Calculated properties

isolated lead atom on a free-standing hexagonal BN monolayer with a single boron vacancy, adatom binding site, substrate supercell of 71 atoms by HSE06+rVV10 on r2SCAN+rVV10 geometries -> top filled electronic level, measured from the vacuum level on the side where the atom sits -5.86 eV, LUMO energy referenced to vacuum at the atom-bearing face -4.77 eV
lone tungsten atom on a free-standing one-layer 1H-MoSe2 membrane with a small pore of two neighbouring missing Se columns, adatom binding site, substrate supercell of 77 atoms by r2SCAN+rVV10 -> top filled electronic level, measured from the vacuum level on the side where the atom sits -5.05 eV, LUMO energy referenced to vacuum at the atom-bearing face -4.65 eV
isolated Ir adatom on free-standing 1H-phase monolayer MoS2 with one S vacancy in the top surface, strained biaxially by +4% (tensile), adatom arriving from the upper side, at its relaxed position, 80-atom periodic layer by r2SCAN+rVV10 -> top filled electronic level, measured from the vacuum level on the side where the atom sits -5.69 eV, LUMO energy referenced to vacuum at the atom-bearing face -5.35 eV
one Al atom on free-standing monolayer 1H-WSe2 with one Se vacancy in the upper face, where it lands from above, in a periodic sheet of 80 atoms by r2SCAN+rVV10 -> top filled electronic level, measured from the vacuum level on the side where the atom sits -5.19 eV, LUMO energy referenced to vacuum at the atom-bearing face -4.42 eV
free-standing monolayer h-BN with a four-atom hole (one N and its three neighbours) whose 6 rim atoms each carry one H, in a periodic sheet of 74 atoms by HSE06+rVV10 on r2SCAN+rVV10 geometries -> top filled electronic level, measured from the vacuum level -6.55 eV, energy of the lowest unoccupied state referenced to the vacuum level -1.15 eV
Bi single atom on pristine GaS monolayer, free-standing, adatom binding site, substrate supercell of 64 atoms by r2SCAN+rVV10 -> top filled electronic level, measured from the vacuum level on the side where the atom sits -5.35 eV, LUMO energy referenced to vacuum at the atom-bearing face -3.69 eV
single Hf atom on free-standing monolayer 1H-WSe2 with a single W vacancy, adatom arriving from the upper side, at its relaxed position, 80-atom periodic layer by r2SCAN+rVV10 -> top filled electronic level, measured from the vacuum level on the side where the atom sits -5.30 eV, LUMO energy referenced to vacuum at the atom-bearing face -5.03 eV
one Ir atom on free-standing pristine monolayer 1T-PtS2, where it lands, in a periodic sheet of 48 atoms by HSE06+rVV10 on r2SCAN+rVV10 geometries -> top filled electronic level, measured from the vacuum level on the side where the atom sits -5.83 eV, LUMO energy referenced to vacuum at the atom-bearing face -4.85 eV
one Li atom on free-standing monolayer GaSe with one Se vacancy in the upper face, where it lands from above, in a periodic sheet of 63 atoms by r2SCAN+rVV10 -> top filled electronic level, measured from the vacuum level on the side where the atom sits -4.56 eV, LUMO energy referenced to vacuum at the atom-bearing face -3.99 eV
Bi/1H-WS2 free-standing monolayer with one S2 double vacancy, both S atoms of a column removed (one Bi atom), adatom binding site, substrate supercell of 79 atoms by HSE06+rVV10 on r2SCAN+rVV10 geometries -> top filled electronic level, measured from the vacuum level on the side where the atom sits -5.72 eV, LUMO energy referenced to vacuum at the atom-bearing face -5.00 eV
Ir/InSe monolayer with one upper-face Se monovacancy (one Ir atom, no substrate), adatom arriving from the upper side, at its relaxed position, 63-atom periodic layer by r2SCAN+rVV10 -> top filled electronic level, measured from the vacuum level on the side where the atom sits -6.20 eV, LUMO energy referenced to vacuum at the atom-bearing face -5.35 eV
Li adatom on a free-standing 1H-MoS2 monolayer with a nearest-neighbour S divacancy in the top layer, adatom arriving from the upper side, at its relaxed position, 79-atom periodic layer by r2SCAN+rVV10 -> top filled electronic level, measured from the vacuum level on the side where the atom sits -5.10 eV, LUMO energy referenced to vacuum at the atom-bearing face -4.61 eV
free-standing h-BN monolayer with one six-membered ring removed, plus one In adatom, adatom binding site, substrate supercell of 66 atoms by r2SCAN+rVV10 -> top filled electronic level, measured from the vacuum level on the side where the atom sits -4.96 eV, LUMO energy referenced to vacuum at the atom-bearing face -4.12 eV
one Cr atom on free-standing pristine monolayer h-BN, at 4% biaxial tension, where it lands, in a periodic sheet of 72 atoms by HSE06+rVV10 on r2SCAN+rVV10 geometries -> top filled electronic level, measured from the vacuum level on the side where the atom sits -4.00 eV, LUMO energy referenced to vacuum at the atom-bearing face -1.70 eV
one Mn atom on free-standing monolayer 1T-ZrS2 with two S vacancies, one in each face and as close as they can be, where it lands, in a periodic sheet of 46 atoms by r2SCAN+rVV10 (remark: the spin state depends on the k-mesh) -> top filled electronic level, measured from the vacuum level on the side where the atom sits -5.04 eV, LUMO energy referenced to vacuum at the atom-bearing face -4.91 eV
free-standing monolayer 1H-WS2 with a vacancy of one W and three of its S neighbours (cut from the upper face), 2D periodic supercell with 77 atoms by r2SCAN+rVV10 -> highest filled level relative to the vacuum (upper face) -5.67 eV, lowest empty level relative to the vacuum (upper face) -4.69 eV
lone silver atom on a free-standing one-layer 1H-MoS2 membrane with a small pore of two neighbouring missing S columns, adatom binding site, substrate supercell of 77 atoms by HSE06+rVV10 on r2SCAN+rVV10 geometries -> top filled electronic level, measured from the vacuum level on the side where the atom sits -5.82 eV, LUMO energy referenced to vacuum at the atom-bearing face -4.74 eV
Ru adatom on a free-standing 1H-WS2 monolayer with a nearest-neighbour S divacancy in the top layer, adatom arriving from the upper side, at its relaxed position, 79-atom periodic layer by r2SCAN+rVV10 -> top filled electronic level, measured from the vacuum level on the side where the atom sits -5.29 eV, LUMO energy referenced to vacuum at the atom-bearing face -4.41 eV
individual Ir atom on a free-standing 1H-MoTe2 monolayer in which O occupies one Te site of the upper Te plane, adatom arriving from the upper side, at its relaxed position, 63-atom periodic layer by HSE06+rVV10 on r2SCAN+rVV10 geometries -> top filled electronic level, measured from the vacuum level on the side where the atom sits -4.99 eV, LUMO energy referenced to vacuum at the atom-bearing face -4.14 eV
single Pd atom on free-standing monolayer 1H-MoSe2 with a V_MoSe3 vacancy complex (one Mo and three neighbouring Se, cut from the upper face), adatom arriving from the upper side, at its relaxed position, 77-atom periodic layer by HSE06+rVV10 on r2SCAN+rVV10 geometries -> top filled electronic level, measured from the vacuum level on the side where the atom sits -5.71 eV, LUMO energy referenced to vacuum at the atom-bearing face -4.74 eV
one Pt atom on free-standing monolayer 1H-MoS2 with Re in place of one Mo, where it lands, in a periodic sheet of 81 atoms by HSE06+rVV10 on r2SCAN+rVV10 geometries (remark: the spin state depends on the k-mesh) -> top filled electronic level, measured from the vacuum level on the side where the atom sits -4.59 eV, LUMO energy referenced to vacuum at the atom-bearing face -4.15 eV
one K atom on free-standing monolayer 1T-HfS2 with one S vacancy in the upper face, where it lands from above, in a periodic sheet of 47 atoms by r2SCAN+rVV10 -> top filled electronic level, measured from the vacuum level on the side where the atom sits -4.14 eV, LUMO energy referenced to vacuum at the atom-bearing face -4.06 eV
lone nickel (Ni) atom on free-standing monolayer h-BN with a six-atom vacancy (one ring) singly H-terminated at each of 6 rim atoms, adatom binding site, substrate supercell of 72 atoms by r2SCAN+rVV10 -> top filled electronic level, measured from the vacuum level on the side where the atom sits -4.46 eV, LUMO energy referenced to vacuum at the atom-bearing face -2.00 eV
single Sb atom on S-deficient freestanding monolayer 1T-ZrS2, one S atom removed from the top surface, adatom arriving from the upper side, at its relaxed position, 47-atom periodic layer by HSE06+rVV10 on r2SCAN+rVV10 geometries -> top filled electronic level, measured from the vacuum level on the side where the atom sits -6.07 eV, LUMO energy referenced to vacuum at the atom-bearing face -5.30 eV
single V atom on freestanding 1T-SnS2 monolayer with two S vacancies at nearest sites on opposite faces, adatom binding site, substrate supercell of 46 atoms by HSE06+rVV10 on r2SCAN+rVV10 geometries -> top filled electronic level, measured from the vacuum level on the side where the atom sits -5.46 eV, LUMO energy referenced to vacuum at the atom-bearing face -4.99 eV
single Ga atom on suspended single-layer 1H-WSe2 with one V_Se in the top face, adatom arriving from the upper side, at its relaxed position, 80-atom periodic layer by HSE06+rVV10 on r2SCAN+rVV10 geometries -> top filled electronic level, measured from the vacuum level on the side where the atom sits -5.47 eV, LUMO energy referenced to vacuum at the atom-bearing face -4.25 eV
one niobium atom on an unsupported hexagonal BN monolayer with a 21.8° tilt boundary of five- and seven-membered rings, with B-B bonds, adatom arriving from the upper side, at its relaxed position, 96-atom periodic layer by r2SCAN+rVV10 (remark: the cell has a second, opposite boundary) -> top filled electronic level, measured from the vacuum level on the side where the atom sits -3.71 eV, LUMO energy referenced to vacuum at the atom-bearing face -2.49 eV
single Ag atom on suspended single-layer 1H-MoSe2 with one V_Se in the top face, adatom arriving from the upper side, at its relaxed position, 80-atom periodic layer by HSE06+rVV10 on r2SCAN+rVV10 geometries -> top filled electronic level, measured from the vacuum level on the side where the atom sits -5.15 eV, LUMO energy referenced to vacuum at the atom-bearing face -4.22 eV
Rh/GaSe monolayer with one upper-face Se monovacancy (one Rh atom, no substrate), adatom arriving from the upper side, at its relaxed position, 63-atom periodic layer by r2SCAN+rVV10 -> top filled electronic level, measured from the vacuum level on the side where the atom sits -5.86 eV, LUMO energy referenced to vacuum at the atom-bearing face -5.38 eV
one Pd atom on unsupported 1H-MoS2 monolayer at 2% biaxial tensile strain with a closest pair of S vacancies split between the two faces, adatom binding site, substrate supercell of 79 atoms by r2SCAN+rVV10 -> top filled electronic level, measured from the vacuum level on the side where the atom sits -5.81 eV, LUMO energy referenced to vacuum at the atom-bearing face -4.80 eV
one K atom on free-standing monolayer 1H-WS2 with a vacancy of one W and all its six S neighbours, where it lands, in a periodic sheet of 74 atoms by r2SCAN+rVV10 -> top filled electronic level, measured from the vacuum level on the side where the atom sits -5.20 eV, LUMO energy referenced to vacuum at the atom-bearing face -4.94 eV
one Li atom on defect-free freestanding single-layer 1H-MoSe2, adatom binding site, substrate supercell of 81 atoms by HSE06+rVV10 on r2SCAN+rVV10 geometries (remark: the spin state depends on the k-mesh) -> top filled electronic level, measured from the vacuum level on the side where the atom sits -3.87 eV, LUMO energy referenced to vacuum at the atom-bearing face -3.49 eV